Relaxed structures from a DFT study of Ga on As's site near the interface of Al2O3 on cation-terminated In0.5Ga0.5As(001)

They can include metastable forms and reference structures, such as a clean host or a free molecule. Learned potentials proposed many of the starting structures, and made any amorphous part.

A periodic cell (Al58As47Ga29H2In28O98, charge -2), relaxed in r2SCAN:
262
Lattice="11.849 0 0 0 11.7451 0 0.4268 0.5867 31.418" pbc="T T T"
In 6.547 5.64 0.031
In 0.495 0.112 0.084
Ga 9.113 3.137 0.098
O 7.881 10.592 0.138
Ga 2.696 3.33 0.261
In 11.443 6.618 0.285
In 6.147 0.078 0.458
Ga 2.934 9.187 0.867
Ga 8.99 9.283 0.864
As 4.391 4.783 1.516
As 7.652 1.841 1.651
As 10.257 4.731 1.659
As 1.687 1.702 1.834
As 1.553 7.504 1.834
As 7.532 7.496 1.75
As 10.553 10.808 1.883
As 4.428 10.668 2.009
In 0.056 3.259 3.137
In 5.929 3.31 3.086
Ga 9.027 0.405 3.228
Ga 3.105 6.124 3.2
Ga 8.886 6.113 3.252
In 6.006 9.007 3.299
In 0.089 9.156 3.332
Ga 3.011 0.39 3.408
As 1.681 4.697 4.634
As 7.631 10.602 4.621
As 4.457 1.854 4.717
As 10.302 1.89 4.71
As 7.512 4.686 4.693
As 4.325 7.645 4.727
As 10.287 7.625 4.67
As 1.679 10.606 4.797
In 6.031 0.309 6.149
In 0.083 6.194 6.135
Ga 8.95 9.14 6.138
In 11.883 0.377 6.184
Ga 3.032 3.285 6.165
Ga 8.918 3.291 6.191
In 5.962 6.194 6.189
Ga 3.017 9.14 6.24
As 1.653 1.846 7.622
As 7.574 1.813 7.638
As 4.357 4.744 7.646
As 10.3 4.765 7.613
As 1.622 7.683 7.645
As 7.557 7.714 7.605
As 4.398 10.631 7.63
As 10.286 10.619 7.608
Ga 3.011 0.363 9.091
Ga 8.947 0.354 9.103
In 5.979 3.294 9.128
In 11.904 3.318 9.12
Ga 2.983 6.212 9.108
Ga 8.927 6.247 9.079
In 5.961 9.158 9.13
In 11.871 9.176 9.124
As 4.342 7.676 10.55
As 1.598 10.693 10.545
As 4.37 1.822 10.554
As 10.293 1.843 10.553
As 1.619 4.805 10.588
As 7.556 4.82 10.556
As 10.284 7.679 10.564
As 7.566 10.646 10.553
In 6.01 0.403 12.047
Ga 3.01 3.309 12.022
Ga 8.97 3.379 12.019
Ga 2.906 9.134 11.964
Ga 8.906 9.154 12.015
In 11.91 0.459 12.099
In 5.914 6.228 12.092
In 11.858 6.251 12.133
As 4.334 10.598 13.327
As 10.227 10.676 13.438
As 7.597 1.938 13.473
As 1.564 2.043 13.539
As 4.265 4.807 13.527
As 1.651 7.711 13.549
As 7.541 7.719 13.524
As 10.37 4.672 13.603
Ga 3.002 0.428 14.647
Ga 8.965 0.464 14.939
In 5.928 3.381 14.926
Ga 8.911 6.141 14.923
In 5.859 9.211 14.93
In 11.827 9.212 14.882
Ga 2.577 5.897 15.245
In 0.418 3.788 15.488
As 1.604 10.847 16.141
As 4.432 1.651 16.223
As 4.359 7.584 16.321
As 7.334 10.925 16.27
As 10.419 1.805 16.419
As 10.176 7.764 16.386
As 7.618 4.652 16.505
Ga 2.908 9.218 17.334
Ga 8.609 9.285 17.436
Ga 3.07 2.923 17.719
In 6.319 6.555 17.712
In 0.334 0.552 17.948
Ga 8.918 2.907 17.983
In 11.87 6.674 18.041
O 1.457 8.243 18.027
In 6.055 0.68 18.119
Ga 1.985 5.05 18.128
O 7.4 8.175 18.373
O 1.765 1.875 18.726
O 7.877 1.576 18.916
O 4.532 3.173 18.999
H 9.584 3.828 19.049
O 2.834 10.108 19.08
O 8.728 10.169 19.146
O 3.415 5.845 19.465
Al 1.399 9.098 19.531
O 4.512 0.612 19.618
O 6.108 5.833 19.748
O 0.987 4.393 19.806
Al 4.736 4.718 19.775
Al 7.226 9.233 19.792
O 11.511 9.23 19.824
O 5.671 9.965 19.871
O 11.717 11.637 19.923
Al 10.216 10.553 20.099
Al 1.29 2.725 20.18
Al 4.124 10.711 20.154
O 11.732 6.83 20.419
Al 4.496 2.145 20.606
Al 8.082 1.418 20.723
O 11.535 2.382 20.848
Al 3.143 6.755 20.927
O 2.282 8.256 20.858
O 6.359 2.13 20.958
O 9.642 0.428 21.095
Al 0.533 5.408 21.131
O 2.757 2.789 21.17
O 7.311 8.107 21.207
Al 6.265 6.661 21.329
Al 11.051 8.245 21.312
O 4.869 3.988 21.396
O 9.652 9.475 21.418
O 8.644 3.028 21.523
Al 11.49 0.706 21.569
O 3.199 10.558 21.788
Al 10.374 3.196 21.947
Al 6.797 3.626 21.933
O 2.193 5.609 21.943
O 4.594 6.876 21.927
O 7.438 11.861 21.929
O 4.407 1.066 22.194
O 11.058 4.824 22.181
O 7.011 5.39 22.341
O 1.296 0.867 22.376
Al 3.156 4.031 22.432
Al 2.194 9.176 22.414
O 9.955 7.32 22.487
Al 8.563 8.489 22.5
O 0.385 8.968 22.503
Al 6.084 1.015 22.621
Al 9.049 11.433 22.796
Al 2.927 12.043 22.814
O 10.931 11.382 23.008
O 11.074 2.325 23.316
O 6.597 2.645 23.388
Al 10.384 5.928 23.432
O 1.678 3.699 23.6
O 2.918 8.045 23.596
O 4.22 4.722 23.689
O 8.619 9.906 23.674
Al 1.08 2.014 23.779
Al 3.849 6.518 23.754
O 7.652 7.636 23.849
Al 11.855 10.151 23.795
O 8.921 1.102 23.964
Al 7.407 5.923 24.006
O 1.826 10.272 24.052
O 9.05 5.105 24.222
O 2.852 1.242 24.348
O 11.805 6.294 24.44
O 6.265 12.146 24.391
Al 7.418 1.72 24.61
Al 1.242 5.048 24.719
O 5.282 6.771 24.739
Al 10.378 1.649 24.92
Al 2.438 8.921 25.066
Al 8.218 8.894 25.099
O 12.154 1.4 25.243
Al 5.1 4.685 25.24
O 6.872 4.783 25.242
O 2.676 5.898 25.243
O 11.066 9.509 25.232
O 6.393 9.505 25.393
O 9.509 7.532 25.576
Al 8.598 4.106 25.721
Al 11.436 7.713 25.692
O 10.289 3.321 25.821
Al 3.748 1.454 25.868
Al 5.428 8.12 25.881
Al 6.136 11.187 25.869
O 4.672 3.033 25.958
O 7.886 2.488 26.07
O 1.282 8.264 26.196
O 3.759 8.728 26.2
O 1.087 4.263 26.312
O 9.803 12.214 26.302
O 4.632 11.798 26.537
O 8.627 9.676 26.69
Al 10.332 10.469 26.689
Al 0.799 1.011 26.849
O 4.575 5.355 26.915
Al 2.663 5.084 27.011
O 2.45 1.474 27.118
Al 11.479 3.633 27.108
O 11.179 6.531 27.062
Al 9.415 6.626 27.076
O 6.598 7.453 27.086
O 12.152 11.136 27.067
O 7.002 12.021 27.222
O 8.757 5.02 27.261
Al 8.508 1.258 27.388
Al 2.633 8.074 27.587
Al 4.899 3.651 27.728
O 11.605 2.033 27.882
O 1.957 6.429 27.981
Al 7.653 8.822 28.029
Al 5.628 6.322 28.139
O 3.148 3.795 28.208
O 10.848 9.433 28.215
O 4.192 7.552 28.413
O 6.075 9.699 28.43
Al 5.453 12.09 28.351
O 4.958 2.079 28.465
O 8.81 2.653 28.545
O 6.298 4.604 28.483
Al 12.149 6.186 28.463
O 8.889 7.447 28.478
Al 0.396 10.386 28.628
Al 8.039 4.208 28.729
O 11.792 4.473 28.696
O 1.994 9.499 28.689
Al 3.124 1.943 28.755
O 9.275 12.045 28.853
O 3.746 11.886 29.137
Al 10.624 1.372 29.249
Al 5.217 8.559 29.432
Al 10.01 8.466 29.467
O 8.454 9.495 29.512
O 6.212 7.111 29.748
O 11.464 7.177 29.683
O 11.798 11.742 29.73
Al 3.053 10.462 29.761
Al 8.097 11.152 29.799
O 6.539 12.013 29.834
O 1.758 2.116 29.914
Al 0.678 3.521 30.035
O 8.354 4.756 30.432
O 10.928 2.661 30.573
O 4.207 9.376 30.59
H 4.151 3.251 30.704
O 1.524 4.655 31.059
O 10.468 8.815 31.182
O 2.161 10.779 31.239

A periodic cell (Al58As47Ga29H2In28O98, charge -1, net moment 1 μB), relaxed in r2SCAN:
262
Lattice="11.849 0 0 0 11.7451 0 0.4268 0.5867 31.418" pbc="T T T"
In 6.55 5.641 0.03
In 0.499 0.11 0.082
Ga 9.115 3.135 0.097
O 7.885 10.593 0.141
Ga 2.696 3.329 0.257
In 11.446 6.618 0.285
In 6.149 0.078 0.457
Ga 2.938 9.184 0.868
Ga 8.995 9.286 0.863
As 4.392 4.784 1.515
As 7.654 1.84 1.652
As 10.26 4.732 1.659
As 7.537 7.497 1.748
As 1.691 1.701 1.834
As 1.555 7.502 1.836
As 10.557 10.811 1.883
As 4.431 10.669 2.009
In 0.061 3.261 3.128
In 5.932 3.31 3.078
Ga 9.03 0.409 3.223
Ga 3.11 6.124 3.196
Ga 8.89 6.113 3.246
In 6.011 9.007 3.291
In 0.093 9.157 3.325
Ga 3.016 0.392 3.405
As 1.684 4.698 4.635
As 7.634 10.604 4.618
As 4.46 1.858 4.715
As 10.305 1.898 4.706
As 7.514 4.687 4.688
As 4.328 7.649 4.724
As 10.289 7.629 4.666
As 1.681 10.608 4.794
In 6.037 0.314 6.137
In 0.087 6.199 6.122
Ga 8.955 9.144 6.128
In 11.886 0.382 6.168
Ga 3.038 3.288 6.159
Ga 8.921 3.297 6.181
In 5.967 6.199 6.173
Ga 3.022 9.145 6.229
As 1.656 1.846 7.616
As 7.58 1.816 7.632
As 4.365 4.751 7.641
As 10.301 4.774 7.607
As 1.626 7.689 7.639
As 7.558 7.717 7.596
As 4.403 10.637 7.622
As 10.288 10.63 7.6
Ga 3.018 0.368 9.073
Ga 8.948 0.358 9.092
In 5.988 3.3 9.111
In 11.904 3.319 9.098
Ga 2.99 6.221 9.09
Ga 8.929 6.258 9.062
In 5.972 9.169 9.112
In 11.877 9.188 9.103
As 4.386 1.819 10.54
As 10.296 1.849 10.545
As 4.351 7.688 10.535
As 10.269 7.713 10.546
As 1.604 10.702 10.537
As 1.62 4.809 10.566
As 7.568 4.823 10.55
As 7.569 10.654 10.552
Ga 2.934 9.159 11.939
In 6.021 0.408 12.047
Ga 3.019 3.308 11.969
Ga 8.965 3.368 12.008
Ga 8.903 9.175 12.021
In 11.896 0.448 12.082
In 5.938 6.255 12.064
In 11.844 6.271 12.064
As 4.339 10.61 13.336
As 1.6 2.019 13.493
As 7.596 1.952 13.481
As 4.303 4.783 13.471
As 7.548 7.725 13.532
As 1.612 7.752 13.488
As 10.23 10.687 13.458
As 10.354 4.724 13.562
Ga 3.018 0.432 14.671
Ga 8.993 0.51 14.947
In 5.927 3.379 14.95
Ga 8.907 6.154 14.942
In 5.845 9.192 14.928
In 11.817 9.217 14.911
Ga 2.585 5.92 14.984
In 0.468 3.822 15.257
As 4.432 1.659 16.249
As 1.605 10.851 16.15
As 4.304 7.525 16.305
As 7.342 10.938 16.261
As 10.476 1.889 16.425
As 10.18 7.755 16.409
As 7.62 4.66 16.51
Ga 2.897 9.204 17.332
Ga 8.601 9.286 17.432
In 6.299 6.547 17.713
Ga 3.085 2.941 17.755
In 0.34 0.564 17.961
Ga 8.93 2.932 18.007
O 1.451 8.245 18.037
In 6.069 0.665 18.147
In 11.865 6.689 18.094
Ga 1.944 5.021 18.264
O 7.357 8.194 18.345
O 1.763 1.891 18.739
O 7.903 1.579 18.914
O 4.546 3.185 19.009
H 9.576 3.87 19.07
O 2.846 10.101 19.072
O 8.731 10.156 19.14
O 3.388 5.832 19.487
Al 1.403 9.108 19.542
O 4.499 0.626 19.613
O 6.089 5.851 19.748
Al 4.733 4.723 19.799
Al 7.222 9.235 19.787
O 11.513 9.222 19.828
O 5.682 10.005 19.849
O 0.972 4.372 19.862
O 11.719 11.633 19.921
Al 10.215 10.546 20.103
Al 1.287 2.697 20.222
Al 4.123 10.723 20.155
O 11.731 6.821 20.435
Al 4.507 2.148 20.62
Al 8.088 1.415 20.731
O 11.519 2.373 20.854
O 2.281 8.259 20.863
O 6.366 2.129 20.952
Al 3.134 6.758 20.952
O 9.641 0.414 21.093
O 2.767 2.789 21.182
Al 0.523 5.407 21.178
O 7.305 8.11 21.198
Al 6.264 6.663 21.341
Al 11.049 8.243 21.325
O 4.873 3.984 21.409
O 9.648 9.467 21.415
O 8.645 3.023 21.53
Al 11.481 0.701 21.582
O 3.194 10.559 21.781
Al 6.804 3.619 21.943
O 4.593 6.87 21.93
O 7.438 11.855 21.927
Al 10.37 3.192 21.966
O 2.189 5.61 21.965
O 4.413 1.056 22.193
O 11.046 4.819 22.207
O 7.01 5.387 22.342
O 1.298 0.872 22.368
Al 2.194 9.179 22.423
Al 3.154 4.026 22.453
O 9.952 7.317 22.491
Al 8.558 8.485 22.501
O 0.385 8.964 22.509
Al 6.087 1.002 22.632
Al 9.046 11.426 22.803
Al 2.928 12.042 22.815
O 10.93 11.371 23.008
O 11.075 2.308 23.319
O 6.598 2.633 23.391
Al 10.368 5.934 23.455
O 1.67 3.695 23.604
O 2.92 8.045 23.599
O 4.219 4.716 23.702
O 8.617 9.9 23.674
Al 1.08 2.007 23.789
Al 3.841 6.511 23.779
O 7.647 7.632 23.843
Al 11.854 10.145 23.804
O 8.92 1.096 23.965
Al 7.388 5.922 24.018
O 1.828 10.272 24.051
O 9.035 5.102 24.229
O 2.85 1.243 24.347
O 11.802 6.294 24.445
O 6.268 12.135 24.394
Al 7.417 1.711 24.619
Al 1.235 5.046 24.727
O 5.289 6.765 24.74
Al 10.375 1.642 24.93
Al 2.439 8.921 25.072
Al 8.215 8.889 25.101
O 12.153 1.389 25.248
O 6.866 4.77 25.248
O 2.671 5.899 25.244
O 11.062 9.506 25.236
Al 5.099 4.667 25.25
O 6.393 9.498 25.394
O 9.505 7.523 25.573
Al 8.594 4.101 25.727
Al 11.436 7.712 25.7
O 10.289 3.317 25.821
Al 3.744 1.445 25.874
Al 5.429 8.115 25.887
Al 6.134 11.178 25.875
O 4.67 3.02 25.965
O 7.886 2.482 26.075
O 1.282 8.264 26.199
O 3.76 8.721 26.203
O 1.086 4.258 26.316
O 9.798 12.209 26.305
O 4.628 11.788 26.537
O 8.625 9.669 26.693
Al 10.328 10.465 26.697
Al 0.795 1.004 26.856
O 4.57 5.346 26.917
Al 2.66 5.078 27.021
O 2.446 1.467 27.121
Al 11.476 3.629 27.112
O 11.176 6.529 27.066
Al 9.411 6.621 27.077
O 6.598 7.445 27.089
O 12.147 11.13 27.072
O 6.998 12.017 27.225
O 8.755 5.015 27.265
Al 8.505 1.252 27.395
Al 2.631 8.069 27.592
Al 4.896 3.642 27.738
O 11.601 2.029 27.887
O 1.953 6.424 27.983
Al 7.651 8.816 28.033
Al 5.626 6.315 28.143
O 3.144 3.787 28.214
O 10.844 9.428 28.219
O 4.19 7.544 28.416
O 6.071 9.694 28.427
Al 5.45 12.081 28.355
O 4.955 2.07 28.472
O 6.295 4.598 28.488
Al 12.146 6.183 28.466
O 8.886 7.442 28.48
O 8.806 2.648 28.553
Al 0.393 10.379 28.633
Al 8.036 4.204 28.734
O 11.79 4.469 28.698
O 1.99 9.491 28.694
Al 3.121 1.934 28.759
O 9.275 12.038 28.855
O 3.742 11.878 29.138
Al 10.622 1.368 29.254
Al 5.215 8.555 29.433
Al 10.007 8.46 29.47
O 8.449 9.488 29.519
O 6.212 7.109 29.749
O 11.459 7.172 29.687
O 11.796 11.737 29.734
Al 3.05 10.455 29.763
Al 8.097 11.147 29.802
O 6.537 12.005 29.837
O 1.757 2.112 29.919
Al 0.677 3.518 30.036
O 8.353 4.755 30.436
O 10.927 2.658 30.577
O 4.207 9.371 30.593
H 4.157 3.252 30.707
O 1.522 4.652 31.063
O 10.472 8.816 31.184
O 2.162 10.774 31.244

A periodic cell (Al58As47Ga29H2In28O98), relaxed in r2SCAN:
262
Lattice="11.849 0 0 0 11.7451 0 0.4268 0.5867 31.418" pbc="T T T"
In 6.523 5.658 0.026
In 0.469 0.132 0.076
Ga 9.09 3.161 0.107
O 7.87 10.616 0.158
Ga 2.671 3.334 0.254
In 11.433 6.622 0.283
In 6.126 0.085 0.482
Ga 2.902 9.183 0.855
Ga 8.975 9.294 0.866
As 4.392 4.761 1.508
As 7.652 1.834 1.658
As 10.256 4.729 1.661
As 7.535 7.482 1.746
As 1.69 1.683 1.828
As 1.552 7.481 1.826
As 10.556 10.797 1.884
As 4.415 10.637 2.007
In 0.046 3.227 3.112
In 5.926 3.286 3.074
Ga 9.026 0.382 3.215
Ga 3.111 6.095 3.176
Ga 8.882 6.086 3.242
In 5.995 8.97 3.278
In 0.086 9.127 3.313
Ga 3.006 0.355 3.398
As 1.697 4.644 4.599
As 7.646 10.546 4.593
As 4.469 1.806 4.702
As 10.314 1.845 4.702
As 7.525 4.637 4.686
As 4.338 7.593 4.72
As 10.302 7.578 4.658
As 1.688 10.551 4.79
In 6.049 0.243 6.1
Ga 3.036 3.228 6.123
In 0.106 6.125 6.086
Ga 8.959 9.08 6.104
In 11.886 0.313 6.155
Ga 8.926 3.229 6.17
In 5.976 6.138 6.165
Ga 3.03 9.074 6.216
As 7.596 1.718 7.614
As 1.671 1.777 7.59
As 4.373 4.666 7.614
As 10.344 4.682 7.579
As 1.653 7.582 7.621
As 7.59 7.636 7.585
As 10.3 10.54 7.588
As 4.435 10.555 7.596
Ga 3.044 0.29 9.011
Ga 8.981 6.157 9.014
Ga 8.958 0.252 9.076
In 5.969 3.18 9.059
In 11.907 3.208 9.09
Ga 3.017 6.115 9.079
In 5.991 9.074 9.087
In 11.877 9.054 9.056
As 7.61 4.677 10.44
As 1.649 10.576 10.425
As 4.389 1.708 10.535
As 10.324 1.709 10.548
As 4.396 7.565 10.521
As 10.318 7.565 10.544
As 7.587 10.541 10.549
As 1.653 4.674 10.565
Ga 2.972 9.084 11.85
Ga 8.931 3.227 11.939
In 11.956 0.238 12.001
In 6.018 0.289 12.028
Ga 3.017 3.172 11.986
In 6.061 6.116 11.964
Ga 8.933 9.032 11.978
In 11.914 6.12 12.075
As 4.354 10.471 13.326
As 4.457 4.626 13.387
As 1.637 7.747 13.419
As 10.328 10.474 13.405
As 1.648 1.744 13.495
As 7.591 1.821 13.479
As 10.276 4.604 13.477
As 7.61 7.563 13.493
Ga 3.053 6.178 14.681
In 5.902 9.034 14.84
Ga 2.997 11.88 14.785
Ga 8.986 11.991 14.784
In 11.733 3.05 15.044
In 5.968 3.252 15.031
Ga 9.026 6.125 15.003
In 11.721 8.956 15.033
Ga 1.517 4.788 15.855
As 7.556 10.576 16.138
As 4.611 1.317 16.284
As 4.421 7.484 16.331
As 1.557 10.575 16.281
As 10.284 1.451 16.51
As 7.675 4.566 16.523
As 10.436 7.325 16.659
Ga 2.879 8.955 17.532
Ga 8.822 9.003 17.47
In 6.409 6.473 17.753
In 0.385 0.412 18.043
Ga 8.901 2.838 17.983
In 6.439 11.957 18.065
Ga 3.439 1.934 18.212
In 1.827 5.613 18.213
O 1.554 7.754 18.227
O 7.352 8.198 18.403
O 1.634 2.042 18.677
O 7.884 1.512 18.941
O 4.388 3.301 19.049
H 9.703 3.678 19.006
O 3.286 9.949 18.954
O 8.766 10.186 19.068
O 4.096 0.843 19.646
O 3.442 5.987 19.585
Al 0.886 8.29 19.717
O 5.925 10.539 19.709
Al 4.698 4.798 19.844
O 6.113 5.861 19.796
O 11.288 9.236 19.835
Al 7.27 9.362 19.755
O 0.874 4.634 19.869
O 11.677 11.689 19.993
Al 10.155 10.664 20.123
Al 4.13 10.856 20.113
Al 1.217 2.936 20.155
Al 4.445 2.286 20.749
O 11.868 7.077 20.729
Al 8.034 1.487 20.764
O 11.502 2.507 20.837
O 2.269 8.335 20.867
O 6.314 2.213 20.959
O 9.605 0.54 21.107
Al 3.17 6.876 21.06
O 2.666 2.946 21.187
O 7.195 8.28 21.204
Al 0.513 5.541 21.308
Al 6.262 6.744 21.362
O 8.598 3.125 21.519
O 4.825 4.058 21.457
Al 10.903 8.44 21.483
O 9.515 9.679 21.502
Al 11.457 0.835 21.617
O 3.244 10.642 21.762
Al 10.33 3.303 21.955
Al 6.795 3.707 21.967
O 2.198 5.713 22.037
O 4.625 6.974 21.996
O 7.399 11.942 21.962
O 4.376 1.159 22.236
O 10.959 4.953 22.223
O 1.278 0.945 22.393
O 6.984 5.478 22.38
Al 2.17 9.299 22.375
Al 3.095 4.125 22.504
O 9.825 7.46 22.523
O 0.345 9.156 22.524
Al 8.422 8.639 22.559
Al 6.053 1.085 22.678
Al 9.019 11.503 22.819
Al 2.894 12.087 22.851
O 10.889 11.498 23.049
O 11.05 2.384 23.284
O 6.57 2.718 23.411
Al 10.278 6.067 23.49
O 1.612 3.799 23.628
O 2.883 8.139 23.575
O 4.182 4.79 23.747
O 8.545 10.019 23.746
Al 1.066 2.094 23.797
Al 3.807 6.597 23.85
Al 11.863 10.315 23.847
O 7.575 7.742 23.878
O 8.88 1.201 23.965
O 1.859 10.412 24.033
Al 7.276 6.037 24.079
O 8.963 5.226 24.266
O 6.226 0.479 24.425
O 2.824 1.337 24.363
O 11.758 6.408 24.426
Al 7.386 1.794 24.649
Al 1.183 5.156 24.752
O 5.29 6.852 24.758
Al 10.346 1.717 24.916
Al 2.431 9.025 25.049
O 12.122 1.463 25.242
Al 8.177 8.98 25.152
O 11.048 9.613 25.238
Al 5.072 4.662 25.273
O 6.822 4.822 25.278
O 2.628 6.004 25.26
O 6.368 9.581 25.437
O 9.486 7.617 25.574
Al 8.564 4.178 25.733
Al 11.416 7.823 25.703
O 10.266 3.398 25.797
Al 3.71 1.491 25.899
Al 5.412 8.194 25.922
Al 6.101 11.256 25.902
O 4.654 3.045 25.991
O 7.861 2.56 26.105
O 1.268 8.364 26.172
O 3.741 8.805 26.184
O 9.768 0.538 26.298
O 1.053 4.345 26.328
O 4.589 11.838 26.564
O 8.61 9.744 26.733
Al 10.303 10.547 26.716
Al 0.759 1.082 26.86
O 4.545 5.385 26.912
Al 2.637 5.145 27.038
O 11.166 6.611 27.05
O 2.413 1.526 27.14
Al 11.437 3.702 27.113
Al 9.4 6.69 27.072
O 6.608 7.495 27.086
O 12.115 11.207 27.074
O 6.964 12.095 27.242
O 8.754 5.077 27.274
Al 8.482 1.31 27.402
Al 2.614 8.144 27.568
Al 4.872 3.692 27.76
O 11.565 2.102 27.882
O 1.935 6.504 27.979
Al 5.624 6.359 28.126
Al 7.65 8.866 28.063
O 3.118 3.848 28.224
O 10.837 9.48 28.221
O 4.191 7.605 28.363
O 6.073 9.733 28.449
Al 5.428 12.146 28.386
O 4.927 2.128 28.501
O 6.289 4.642 28.475
Al 12.128 6.246 28.454
O 8.882 7.493 28.487
O 8.828 2.7 28.562
Al 12.226 10.445 28.631
Al 8.034 4.251 28.736
O 11.767 4.535 28.702
O 1.976 9.557 28.672
Al 3.092 1.988 28.781
O 9.247 12.081 28.849
Al 10.575 1.442 29.248
O 3.721 11.934 29.164
Al 5.197 8.589 29.427
Al 10.009 8.506 29.479
O 8.451 9.531 29.544
O 6.18 7.134 29.746
O 11.451 7.22 29.685
O 11.763 11.801 29.726
Al 3.031 10.498 29.763
Al 8.083 11.188 29.817
O 1.721 2.162 29.924
O 6.524 12.05 29.855
Al 0.645 3.57 30.041
O 8.329 4.782 30.445
O 10.9 2.709 30.581
O 4.175 9.394 30.579
H 4.121 3.261 30.692
O 1.501 4.684 31.081
O 10.465 8.833 31.198
O 2.127 10.787 31.24
